When monoclinic aluminum tantalate (space group C2/m) is calculated with DFT (PBE), the minimum pair distance r_min around Al sites is 1.834 Å.